Relaxed structures from a DFT study of a Ge dangling bond (backed by two Si and one Ge) near the interface of SiO2 on relaxed Si0.5Ge0.5(001)

They can include metastable forms and reference structures, such as a clean host or a free molecule. Learned potentials proposed many of the starting structures, and made any amorphous part.

A reaction's end (Ge47H5O72SSi89, net moment 1 μB), relaxed in r2SCAN:
214
Lattice="11.1006 0 0 0 11.1006 0 0.0499 0.6202 30.3851" pbc="T T T"
O 10.463 5.515 0.129
O 10.955 0.369 0.323
O 5.369 9.186 0.412
O 3.532 10.966 0.444
Ge 6.644 1.163 0.534
Ge 1.693 7.325 0.497
Si 4.7 4.786 0.708
Si 6.62 6.302 0.743
Si 0.962 1.477 0.81
Si 9.93 10.282 0.811
Si 9.529 4.442 0.914
Si 5.853 8.303 1.714
Si 2.711 0.325 1.825
Ge 5.627 2.934 1.922
Si 2.856 5.738 1.887
Ge 0.106 8.571 1.93
Si 8.235 0.163 2.054
Ge 10.974 3.033 2.123
Si 8.2 5.65 2.324
Ge 4.238 7.182 3.236
Ge 4.126 1.59 3.294
Si 1.458 4.382 3.314
Si 6.98 9.74 3.305
Si 1.535 9.898 3.302
Ge 9.733 7.178 3.354
Ge 9.597 1.567 3.471
Si 6.939 4.168 3.551
Ge 5.532 11.179 4.645
Ge 0.041 0.121 4.703
Si 2.787 2.991 4.712
Ge 0.034 5.719 4.722
Ge 5.513 5.675 4.742
Si 2.859 8.532 4.699
Si 8.37 8.523 4.77
Si 8.322 2.919 4.929
Ge 1.433 1.564 6.1
Si 4.112 4.333 6.144
Ge 1.463 7.128 6.096
Ge 6.993 7.077 6.111
Si 4.159 9.88 6.117
Si 9.728 9.882 6.136
Ge 6.929 1.456 6.156
Si 9.73 4.349 6.155
Ge 5.545 2.949 7.507
Ge 0.035 2.974 7.512
Si 2.764 5.692 7.509
Si 8.344 5.684 7.519
Ge 0.039 8.521 7.515
Ge 5.581 8.523 7.49
Si 2.791 11.237 7.49
Si 8.346 11.207 7.522
Ge 4.133 1.542 8.907
Ge 9.703 1.547 8.885
Si 1.429 4.33 8.904
Si 6.987 4.308 8.892
Ge 4.147 7.104 8.872
Ge 9.698 7.1 8.902
Si 1.449 9.883 8.906
Si 6.985 9.868 8.901
Si 2.785 2.978 10.27
Si 8.355 2.957 10.267
Ge 5.553 5.676 10.255
Ge 11.102 5.663 10.285
Si 2.806 8.509 10.278
Si 8.322 8.514 10.271
Ge 0.032 11.245 10.284
Ge 5.587 11.239 10.286
Si 4.129 4.332 11.649
Si 9.682 9.879 11.623
Ge 1.455 1.577 11.682
Ge 7.01 1.573 11.687
Si 9.689 4.301 11.676
Ge 1.438 7.066 11.66
Ge 6.961 7.095 11.656
Si 4.173 9.869 11.653
Ge 5.59 3.056 13.029
Si 8.311 5.663 13.008
Ge 11.068 8.489 12.965
Si 8.369 11.228 13.039
Si 2.846 11.251 13.009
Ge 0.039 2.997 13.091
Si 2.769 5.629 13.069
Ge 5.543 8.5 13.072
Si 1.405 9.863 14.249
Ge 4.263 1.575 14.408
Ge 9.689 7.021 14.386
Si 7.034 9.839 14.401
Ge 9.727 1.556 14.455
Si 6.91 4.466 14.481
Ge 4.074 7.069 14.455
Si 1.462 4.289 14.556
Si 8.253 2.996 15.717
Si 2.628 8.503 15.709
Si 8.383 8.469 15.772
Ge 0.119 11.185 15.767
Ge 5.732 11.237 15.794
Si 2.852 2.872 15.905
Ge 0.082 5.784 15.905
Ge 5.525 5.843 15.964
Ge 3.795 10.206 16.852
Si 2.09 0.798 16.955
Si 10.189 9.398 16.964
Si 7.14 1.546 17.145
Si 0.844 7.761 17.093
Ge 9.56 4.397 17.154
Si 4.253 4.262 17.254
Si 6.895 7.399 17.274
H 10.557 1.738 17.53
H 0.877 3.046 17.694
O 8.384 0.937 18.085
O 6.299 8.575 18.28
H 3.936 9.837 18.32
Si 5.524 2.625 18.404
S 10.819 2.784 18.354
O 3.342 5.096 18.399
O 7.522 6.378 18.377
O 9.766 9.826 18.512
O 1.888 0.752 18.63
O 1.079 7.61 18.739
O 4.405 1.491 18.819
Si 8.708 5.56 19.072
Si 8.88 10.982 19.214
O 0.913 5.131 19.501
Si 2.977 1.514 19.567
Si 2.432 4.589 19.639
O 9.857 6.578 19.6
O 2.386 3.001 19.662
O 6.178 3.101 19.814
Si 0.359 6.634 19.808
Si 6.484 9.135 19.791
O 7.541 10.354 19.866
O 9.819 0.649 20.31
O 8.098 4.778 20.359
O 5.051 9.659 20.365
O 7.007 7.994 20.841
Si 6.665 4.203 20.87
O 5.538 5.36 20.932
O 3.205 0.974 21.054
O 2.952 5.039 21.087
O 3.896 7.428 21.117
O 0.699 7.066 21.318
Si 4.188 5.917 21.606
Si 4.288 8.919 21.6
Si 10.407 11.391 21.788
O 9.983 9.852 21.99
O 0.91 11.469 22.024
O 2.973 9.712 22.077
Si 2.5 11.26 22.248
O 6.839 3.465 22.282
Si 6.82 7.981 22.457
O 5.405 8.732 22.784
O 9.699 1.235 22.878
Si 0.532 6.837 22.907
O 6.849 6.469 23.012
O 4.201 5.808 23.217
O 7.999 8.734 23.215
O 11.02 5.389 23.271
Si 9.552 9.075 23.329
O 10.563 7.861 23.517
O 3.036 0.657 23.686
O 1.942 7.046 23.653
Si 6.492 3.057 23.805
O 5.082 2.291 23.919
Si 9.196 1.942 24.239
O 9.714 3.444 24.207
O 7.586 1.979 24.3
Si 3.191 6.332 24.378
Si 10.077 4.96 24.518
Si 7.14 5.929 24.52
O 9.643 9.975 24.628
Si 3.993 1.429 24.747
O 6.523 4.435 24.673
O 8.742 5.858 24.672
O 2.73 5.066 25.249
O 3.926 7.414 25.316
O 3.068 2.484 25.535
O 9.74 1.229 25.583
O 6.513 6.993 25.576
O 4.681 11.541 25.842
O 10.88 5.077 25.905
Si 10.148 10.797 25.881
O 0.655 10.666 26.026
Si 3.144 3.904 26.282
Si 5.184 7.585 26.324
O 5.257 9.144 26.761
O 4.596 4.18 26.93
Si 4.496 10.539 27.12
O 9.464 10.193 27.217
O 2.905 10.296 27.312
Si 1.434 10.915 27.429
O 2.142 3.875 27.52
Si 10.61 5.036 27.492
O 1.371 1.39 27.722
O 4.975 6.69 27.655
O 9.105 5.548 27.818
O 10.799 3.518 28.069
Si 5.158 5.139 28.102
O 0.574 6.053 28.179
Si 1.174 2.87 28.308
O 6.705 4.697 28.252
O 5.017 11.151 28.543
Si 10.148 9.679 28.592
O 0.611 10.151 28.594
O 10.196 8.086 28.776
Si 7.974 5.387 28.963
Si 0.175 7.035 29.411
O 4.406 4.972 29.525
O 7.442 6.785 29.634
H 7.413 2.292 29.678
O 9.318 10.329 29.809
O 1.578 2.858 29.862
O 8.584 4.431 30.139
Si 5.052 11.266 30.187
H 2.771 8.944 30.357

A reaction's end (Ge47H5O72SSi89, net moment 1 μB), relaxed in r2SCAN:
214
Lattice="11.1006 0 0 0 11.1006 0 0.0499 0.6202 30.3851" pbc="T T T"
O 10.457 5.532 0.125
O 10.955 0.364 0.325
O 5.377 9.187 0.404
O 3.537 10.961 0.447
Ge 6.646 1.163 0.523
Ge 1.691 7.326 0.479
Si 4.703 4.788 0.702
Si 6.626 6.303 0.735
Si 0.966 1.471 0.798
Si 9.931 10.276 0.811
Si 9.533 4.447 0.906
Si 5.858 8.305 1.705
Si 2.714 0.325 1.822
Ge 5.632 2.935 1.915
Si 2.858 5.745 1.876
Ge 0.112 8.569 1.925
Si 8.236 0.166 2.046
Ge 10.983 3.037 2.107
Si 8.203 5.651 2.319
Ge 4.238 7.188 3.225
Ge 4.128 1.595 3.287
Si 1.462 4.387 3.302
Ge 9.735 7.181 3.346
Si 6.982 9.745 3.296
Si 1.536 9.9 3.299
Ge 9.601 1.575 3.456
Si 6.939 4.172 3.545
Ge 5.534 11.184 4.637
Ge 0.041 0.128 4.693
Si 2.79 2.999 4.703
Ge 0.038 5.722 4.711
Ge 5.514 5.684 4.732
Si 2.862 8.536 4.693
Si 8.373 8.529 4.761
Si 8.328 2.924 4.92
Ge 6.933 1.462 6.147
Ge 1.433 1.572 6.088
Si 4.116 4.34 6.135
Si 9.737 4.356 6.147
Ge 1.464 7.131 6.086
Ge 6.995 7.085 6.1
Si 4.164 9.886 6.11
Si 9.729 9.89 6.128
Ge 0.037 2.977 7.508
Ge 5.549 2.955 7.498
Si 2.766 5.699 7.507
Si 8.349 5.695 7.51
Ge 0.042 8.528 7.505
Ge 5.584 8.529 7.485
Si 2.794 11.249 7.481
Si 8.347 11.213 7.521
Ge 4.139 1.55 8.898
Ge 9.705 1.553 8.884
Si 1.426 4.337 8.901
Si 6.989 4.317 8.879
Ge 4.152 7.112 8.866
Ge 9.702 7.112 8.893
Si 1.447 9.897 8.892
Si 6.985 9.873 8.901
Ge 5.564 5.689 10.248
Si 2.79 2.978 10.269
Si 8.352 2.965 10.269
Ge 11.098 5.674 10.281
Si 2.805 8.524 10.267
Si 8.325 8.52 10.275
Ge 0.03 11.252 10.285
Ge 5.584 11.252 10.291
Si 4.146 4.341 11.636
Ge 1.431 7.092 11.641
Si 9.684 9.887 11.632
Ge 1.447 1.589 11.684
Ge 7 1.588 11.698
Si 9.692 4.308 11.677
Ge 6.961 7.103 11.661
Si 4.172 9.878 11.656
Si 2.779 5.661 13.032
Si 8.307 5.667 13.026
Ge 11.06 8.485 12.979
Si 2.834 11.257 13.023
Ge 0.041 3.01 13.098
Ge 5.562 3.05 13.06
Ge 5.541 8.505 13.077
Si 8.38 11.257 13.06
Si 1.397 9.861 14.261
Ge 4.218 1.575 14.434
Ge 9.694 7.013 14.401
Si 7.029 9.855 14.398
Ge 9.742 1.578 14.483
Si 1.467 4.35 14.513
Si 6.917 4.445 14.497
Ge 4.082 7.067 14.452
Si 2.626 8.488 15.709
Si 8.286 3.011 15.773
Si 8.382 8.48 15.765
Ge 0.12 11.19 15.786
Ge 5.696 11.237 15.793
Ge 0.058 5.75 15.93
Ge 5.528 5.848 15.974
Si 2.708 2.961 16.054
Ge 3.788 10.176 16.864
Si 2.086 0.764 17
Si 10.193 9.391 16.966
Si 7.125 1.528 17.139
H 1.608 3.361 17.074
Si 0.84 7.741 17.089
Si 4.26 4.29 17.302
Ge 9.652 4.294 17.279
Si 6.909 7.398 17.273
H 10.457 1.751 17.641
O 8.305 0.798 18.043
O 7.548 6.365 18.346
O 6.308 8.566 18.279
H 3.965 9.786 18.321
Si 5.539 2.626 18.419
S 10.779 2.776 18.445
O 3.373 5.117 18.462
O 9.775 9.787 18.517
O 1.92 0.723 18.667
O 1.08 7.627 18.734
O 4.423 1.493 18.836
Si 8.732 5.563 19.077
Si 8.873 10.938 19.216
O 0.917 5.165 19.534
Si 2.995 1.514 19.592
O 9.859 6.612 19.603
O 2.425 3 19.709
Si 2.417 4.585 19.666
O 6.238 3.095 19.807
Si 0.36 6.662 19.821
Si 6.486 9.101 19.803
O 7.562 10.296 19.913
O 9.808 0.601 20.309
O 8.095 4.831 20.383
O 5.054 9.632 20.369
O 6.988 7.936 20.836
Si 6.681 4.207 20.875
O 5.515 5.324 20.934
O 3.241 0.957 21.072
O 2.921 5.038 21.126
O 3.899 7.41 21.136
O 0.682 7.122 21.331
Si 4.177 5.894 21.62
Si 4.296 8.9 21.612
Si 10.418 11.373 21.778
O 10.003 9.837 22.017
O 0.924 11.453 22.005
O 2.987 9.697 22.095
Si 2.511 11.246 22.25
O 6.854 3.462 22.286
Si 6.824 7.942 22.453
O 5.422 8.715 22.79
O 9.726 1.229 22.87
Si 0.54 6.863 22.916
O 6.838 6.434 23.017
O 4.213 5.792 23.234
O 8.02 8.675 23.2
O 11.019 5.413 23.265
Si 9.557 9.067 23.35
O 1.96 7.046 23.649
O 10.602 7.887 23.584
O 3.031 0.647 23.696
Si 6.508 3.04 23.803
O 5.097 2.273 23.915
Si 9.215 1.942 24.221
O 9.716 3.451 24.18
O 7.604 1.962 24.292
Si 3.198 6.326 24.381
Si 10.079 4.964 24.504
Si 7.141 5.909 24.526
O 9.576 9.985 24.643
Si 3.999 1.422 24.74
O 6.539 4.409 24.689
O 8.744 5.858 24.678
O 2.723 5.067 25.256
O 3.928 7.407 25.328
O 3.082 2.482 25.531
O 9.77 1.246 25.574
O 6.514 6.974 25.584
O 4.685 11.536 25.841
O 10.88 5.061 25.897
Si 10.135 10.804 25.876
O 0.641 10.633 26.016
Si 3.146 3.901 26.277
Si 5.189 7.578 26.326
O 5.262 9.138 26.765
O 4.595 4.183 26.93
Si 4.495 10.531 27.112
O 9.456 10.223 27.227
O 2.903 10.286 27.302
Si 1.429 10.901 27.411
O 2.143 3.864 27.516
Si 10.61 5.024 27.481
O 1.361 1.378 27.695
O 4.981 6.693 27.667
O 9.106 5.54 27.814
O 10.799 3.51 28.068
Si 5.157 5.138 28.102
O 0.571 6.042 28.175
Si 1.173 2.854 28.291
O 6.702 4.691 28.261
O 5.009 11.148 28.538
Si 10.147 9.684 28.585
O 0.611 10.151 28.591
O 10.195 8.088 28.754
Si 7.976 5.383 28.957
Si 0.169 7.036 29.393
O 4.403 4.969 29.525
O 7.45 6.784 29.63
H 7.417 2.296 29.671
O 1.584 2.834 29.846
O 9.32 10.314 29.816
O 8.587 4.431 30.137
Si 5.052 11.264 30.177
H 2.772 8.947 30.348

A reaction's end (Ge47H5O72SSi89, net moment 1 μB), relaxed in r2SCAN:
214
Lattice="11.1006 0 0 0 11.1006 0 0.0499 0.6202 30.3851" pbc="T T T"
O 10.509 5.47 0.134
O 10.982 0.38 0.32
O 5.384 9.195 0.407
O 3.547 10.972 0.447
Ge 6.659 1.168 0.526
Ge 1.711 7.322 0.492
Si 4.71 4.795 0.711
Si 6.63 6.312 0.746
Si 0.983 1.487 0.824
Si 9.949 10.295 0.799
Si 9.536 4.433 0.917
Si 5.864 8.315 1.712
Si 2.731 0.33 1.831
Ge 5.646 2.94 1.915
Si 2.87 5.745 1.893
Ge 0.124 8.579 1.917
Si 8.252 0.17 2.047
Ge 10.981 3.031 2.134
Si 8.218 5.662 2.32
Ge 4.251 7.193 3.235
Ge 4.147 1.6 3.293
Si 1.469 4.388 3.314
Ge 9.753 7.189 3.347
Si 6.996 9.751 3.299
Si 1.549 9.902 3.3
Ge 9.608 1.567 3.476
Si 6.957 4.178 3.545
Ge 5.552 11.19 4.644
Ge 0.056 0.125 4.702
Si 2.805 3 4.709
Ge 0.051 5.729 4.72
Ge 5.532 5.686 4.735
Si 2.874 8.541 4.7
Si 8.388 8.533 4.763
Si 8.338 2.928 4.928
Ge 1.45 1.571 6.093
Si 4.134 4.343 6.139
Ge 1.48 7.136 6.095
Ge 7.013 7.086 6.104
Si 4.178 9.89 6.115
Si 9.745 9.889 6.134
Ge 6.946 1.467 6.158
Si 9.752 4.358 6.153
Ge 0.058 2.979 7.511
Ge 5.562 2.959 7.508
Si 2.787 5.704 7.51
Si 8.364 5.696 7.517
Ge 0.057 8.53 7.514
Ge 5.602 8.53 7.485
Si 2.808 11.25 7.49
Si 8.366 11.216 7.524
Ge 4.15 1.554 8.906
Ge 9.729 1.553 8.884
Si 1.45 4.34 8.903
Si 7.004 4.319 8.889
Ge 4.172 7.116 8.872
Ge 9.719 7.111 8.899
Si 1.462 9.897 8.904
Si 7.002 9.874 8.899
Si 2.808 2.986 10.282
Si 8.379 2.964 10.266
Ge 0.024 5.676 10.282
Ge 5.577 5.693 10.261
Si 2.822 8.519 10.278
Si 8.342 8.52 10.274
Ge 5.598 11.249 10.283
Ge 0.049 11.257 10.297
Si 9.7 9.88 11.634
Ge 1.465 1.599 11.699
Ge 7.023 1.581 11.677
Si 4.165 4.345 11.659
Si 9.725 4.307 11.671
Ge 1.456 7.081 11.659
Ge 6.981 7.109 11.667
Si 4.187 9.881 11.657
Ge 5.618 3.047 13.04
Si 8.349 5.672 13.01
Ge 11.089 8.489 12.982
Si 8.383 11.245 13.046
Si 2.861 11.267 13.028
Ge 0.049 3.012 13.117
Si 2.791 5.652 13.077
Ge 5.553 8.508 13.078
Si 1.407 9.886 14.267
Ge 4.27 1.593 14.415
Ge 9.725 7.01 14.403
Si 7.032 9.857 14.404
Ge 9.719 1.575 14.464
Si 6.982 4.438 14.472
Ge 4.098 7.084 14.47
Si 1.468 4.337 14.57
Si 2.644 8.524 15.725
Si 8.384 8.467 15.749
Si 8.341 3.028 15.798
Ge 0.089 11.222 15.768
Ge 5.72 11.255 15.806
Si 2.842 2.881 15.891
Ge 5.583 5.818 15.919
Ge 0.073 5.761 15.984
Si 10.183 9.409 16.93
Ge 3.751 10.269 16.856
Si 2.012 0.865 16.965
Si 0.843 7.801 17.097
Si 7.157 1.556 17.157
Si 4.316 4.239 17.202
Ge 9.824 4.174 17.308
Si 6.964 7.317 17.256
O 8.399 0.893 18.033
O 3.495 5.159 18.338
O 7.674 6.264 18.26
O 6.31 8.434 18.285
H 3.928 9.885 18.316
Si 5.513 2.595 18.427
O 9.76 9.784 18.484
O 1.826 0.773 18.628
O 1.022 7.794 18.761
O 4.369 1.492 18.859
Si 8.817 5.463 19.073
Si 8.872 10.946 19.171
O 1.043 5.309 19.288
O 2.346 3.077 19.447
Si 2.9 1.578 19.538
Si 2.487 4.657 19.499
O 9.891 6.553 19.628
O 6.108 3.152 19.832
Si 0.391 6.703 19.782
Si 6.484 9.081 19.762
O 7.511 10.319 19.782
O 9.765 0.587 20.303
O 5.045 9.62 20.307
O 8.061 4.81 20.363
S 10.815 3.143 20.899
Si 6.634 4.25 20.874
O 7.014 7.993 20.86
O 2.967 4.997 20.999
O 5.532 5.426 20.97
O 3.036 1.124 21.069
O 3.811 7.44 21.087
O 0.748 6.996 21.328
Si 4.251 8.928 21.545
H 9.69 3.297 21.606
Si 4.133 5.934 21.576
H 0.395 3.918 21.757
Si 10.35 11.366 21.79
O 2.966 9.779 21.992
O 9.956 9.802 21.954
O 0.835 11.401 22.136
Si 2.439 11.297 22.244
O 6.832 3.496 22.287
Si 6.788 8.017 22.47
O 5.344 8.729 22.749
O 9.522 1.082 22.916
Si 0.493 6.809 22.909
O 6.854 6.514 23.046
O 4.097 5.834 23.186
O 7.918 8.836 23.247
O 11.06 5.336 23.323
Si 9.505 9.05 23.293
O 10.389 7.73 23.407
O 3.012 0.656 23.686
O 1.859 7.104 23.723
Si 6.441 3.093 23.803
O 5.05 2.291 23.888
O 9.797 3.339 24.184
Si 9.138 1.884 24.258
O 7.543 2.062 24.363
Si 3.143 6.372 24.383
Si 10.081 4.871 24.532
Si 7.121 5.927 24.534
O 9.761 9.865 24.625
Si 3.964 1.441 24.734
O 6.408 4.475 24.663
O 8.715 5.722 24.676
O 2.71 5.106 25.273
O 3.941 7.432 25.297
O 3.052 2.512 25.52
O 9.648 1.144 25.599
O 6.536 7.002 25.608
O 4.654 11.561 25.841
O 10.86 5 25.929
Si 10.153 10.74 25.878
O 0.661 10.706 26.05
Si 3.128 3.925 26.281
Si 5.188 7.599 26.32
O 5.258 9.16 26.755
O 4.578 4.188 26.941
Si 4.492 10.552 27.116
O 9.473 10.112 27.207
O 2.907 10.296 27.333
O 2.128 3.88 27.523
Si 10.606 5.016 27.515
Si 1.438 10.921 27.454
O 4.958 6.705 27.651
O 1.39 1.389 27.781
O 9.105 5.541 27.834
O 10.803 3.515 28.134
Si 5.145 5.155 28.101
O 0.57 6.061 28.163
Si 1.188 2.876 28.341
O 6.693 4.713 28.257
O 5.025 11.163 28.538
Si 10.151 9.657 28.6
O 0.612 10.131 28.601
O 10.188 8.072 28.837
Si 7.966 5.393 28.969
Si 0.19 7.019 29.419
O 4.401 4.994 29.531
O 7.446 6.797 29.638
H 7.43 2.298 29.671
O 9.326 10.35 29.8
O 1.613 2.883 29.892
O 8.57 4.439 30.152
Si 5.063 11.273 30.179
H 2.788 8.939 30.346

A reaction's end (Ge47H5O72SSi89, net moment 1 μB), relaxed in r2SCAN:
214
Lattice="11.1006 0 0 0 11.1006 0 0.0499 0.6202 30.3851" pbc="T T T"
O 10.461 5.519 0.123
O 10.956 0.369 0.32
O 5.371 9.186 0.412
O 3.533 10.966 0.442
Ge 6.646 1.163 0.532
Ge 1.694 7.325 0.493
Si 4.702 4.786 0.707
Si 6.622 6.303 0.741
Si 0.964 1.476 0.806
Si 9.932 10.282 0.809
Si 9.531 4.443 0.911
Si 5.855 8.303 1.714
Si 2.713 0.326 1.824
Ge 5.629 2.934 1.921
Si 2.858 5.74 1.885
Ge 0.108 8.572 1.927
Si 8.237 0.163 2.053
Ge 10.977 3.034 2.119
Si 8.202 5.651 2.321
Ge 4.24 7.183 3.235
Ge 4.127 1.591 3.292
Si 1.46 4.383 3.312
Si 6.982 9.741 3.304
Si 1.537 9.899 3.301
Ge 9.735 7.179 3.352
Ge 9.6 1.568 3.468
Si 6.941 4.169 3.549
Ge 5.533 11.18 4.643
Ge 0.043 0.123 4.702
Si 2.789 2.993 4.711
Ge 0.037 5.72 4.72
Ge 5.516 5.676 4.74
Si 2.861 8.534 4.698
Si 8.373 8.524 4.769
Si 8.325 2.92 4.927
Ge 1.436 1.566 6.099
Si 4.115 4.334 6.143
Ge 1.465 7.13 6.094
Ge 6.996 7.079 6.109
Si 4.162 9.882 6.116
Si 9.731 9.884 6.136
Ge 6.93 1.458 6.154
Si 9.733 4.352 6.153
Ge 0.038 2.977 7.509
Ge 5.548 2.951 7.506
Si 2.767 5.695 7.507
Si 8.347 5.686 7.518
Ge 0.042 8.523 7.514
Ge 5.584 8.526 7.487
Si 2.793 11.24 7.49
Si 8.347 11.209 7.52
Ge 4.135 1.545 8.908
Ge 9.705 1.551 8.88
Si 1.43 4.334 8.902
Si 6.991 4.31 8.892
Ge 4.151 7.107 8.87
Ge 9.701 7.103 8.903
Si 1.452 9.886 8.907
Si 6.986 9.871 8.901
Si 2.786 2.983 10.27
Si 8.36 2.959 10.267
Ge 5.556 5.679 10.253
Ge 11.104 5.666 10.287
Si 2.81 8.509 10.279
Si 8.325 8.517 10.273
Ge 5.589 11.242 10.288
Ge 0.033 11.252 10.282
Si 4.132 4.337 11.648
Si 9.684 9.887 11.623
Ge 1.455 1.583 11.682
Ge 7.015 1.575 11.686
Si 9.693 4.302 11.679
Ge 1.442 7.069 11.662
Ge 6.964 7.096 11.656
Si 4.175 9.872 11.655
Ge 5.595 3.06 13.026
Si 8.314 5.665 13.013
Ge 11.074 8.5 12.962
Si 8.374 11.234 13.045
Si 2.846 11.257 13.009
Ge 0.04 2.999 13.1
Si 2.774 5.633 13.073
Ge 5.546 8.501 13.073
Si 1.397 9.881 14.258
Ge 4.26 1.585 14.401
Ge 9.696 7.032 14.379
Si 7.038 9.84 14.404
Ge 9.729 1.56 14.47
Si 6.91 4.467 14.487
Ge 4.075 7.078 14.458
Si 1.471 4.29 14.562
Si 8.259 3.009 15.729
Si 2.632 8.52 15.708
Si 8.386 8.466 15.775
Ge 0.115 11.199 15.787
Ge 5.722 11.238 15.783
Si 2.855 2.859 15.903
Ge 0.092 5.8 15.895
Ge 5.519 5.845 15.968
Ge 3.78 10.233 16.855
Si 2.068 0.824 16.985
Si 10.191 9.397 16.966
Si 7.128 1.54 17.135
Ge 9.565 4.445 17.142
Si 0.853 7.769 17.09
Si 4.247 4.255 17.247
Si 6.896 7.395 17.275
H 9.887 1.866 18.024
O 8.383 0.913 18.088
S 10.904 2.76 18.171
O 6.307 8.576 18.283
H 3.955 9.842 18.314
Si 5.532 2.635 18.403
O 3.317 5.061 18.398
O 7.513 6.374 18.389
O 9.759 9.801 18.524
O 1.909 0.713 18.664
O 1.092 7.613 18.737
O 4.4 1.533 18.858
Si 8.716 5.58 19.082
Si 8.877 10.953 19.227
H 10.628 2.974 19.47
O 0.894 5.139 19.523
Si 2.967 1.517 19.592
Si 2.406 4.57 19.639
O 9.858 6.609 19.604
O 2.312 2.982 19.69
O 6.233 3.116 19.789
Si 0.362 6.653 19.811
Si 6.48 9.126 19.797
O 7.536 10.349 19.886
O 9.827 0.648 20.303
O 8.123 4.797 20.379
O 5.048 9.649 20.369
O 7.005 7.985 20.845
Si 6.682 4.212 20.868
O 5.542 5.355 20.924
O 3.209 0.984 21.081
O 2.955 5.021 21.078
O 3.891 7.418 21.114
O 0.702 7.089 21.322
Si 4.186 5.904 21.597
Si 4.283 8.907 21.601
Si 10.407 11.381 21.789
O 9.962 9.849 21.986
O 0.909 11.452 22.027
O 2.972 9.705 22.079
O 6.841 3.462 22.277
Si 2.502 11.251 22.259
Si 6.815 7.969 22.461
O 5.4 8.719 22.785
O 9.703 1.24 22.867
Si 0.535 6.85 22.908
O 6.844 6.457 23.012
O 4.198 5.797 23.209
O 7.995 8.716 23.223
O 11.017 5.402 23.264
Si 9.544 9.075 23.333
O 10.573 7.876 23.528
O 3.032 0.642 23.702
O 1.947 7.047 23.653
Si 6.493 3.05 23.799
O 5.086 2.279 23.911
Si 9.202 1.945 24.232
O 9.721 3.447 24.19
O 7.592 1.977 24.293
Si 3.195 6.326 24.373
Si 10.079 4.963 24.512
Si 7.138 5.921 24.521
O 9.629 9.989 24.622
Si 3.997 1.423 24.748
O 6.523 4.425 24.672
O 8.74 5.854 24.669
O 2.732 5.062 25.245
O 3.933 7.407 25.31
O 3.076 2.482 25.533
O 9.751 1.237 25.576
O 6.515 6.985 25.578
O 4.692 11.54 25.844
O 10.88 5.076 25.9
Si 10.148 10.802 25.877
O 0.654 10.66 26.017
Si 3.147 3.903 26.28
Si 5.186 7.581 26.323
O 5.258 9.14 26.759
O 4.597 4.18 26.929
Si 4.499 10.536 27.12
O 9.465 10.2 27.213
O 2.907 10.296 27.303
Si 1.435 10.914 27.42
O 2.142 3.873 27.515
Si 10.61 5.036 27.488
O 1.369 1.39 27.708
O 4.973 6.689 27.655
O 9.105 5.548 27.813
O 10.8 3.517 28.064
Si 5.159 5.138 28.103
O 6.706 4.698 28.25
O 0.574 6.053 28.175
Si 1.174 2.867 28.302
O 5.017 11.146 28.543
Si 10.15 9.682 28.587
O 0.613 10.153 28.587
O 10.198 8.088 28.767
Si 7.976 5.388 28.96
Si 0.176 7.037 29.405
O 4.407 4.97 29.525
O 7.444 6.786 29.632
H 7.414 2.292 29.675
O 9.321 10.328 29.806
O 1.579 2.852 29.855
O 8.586 4.431 30.135
Si 5.053 11.265 30.187
H 2.772 8.944 30.351
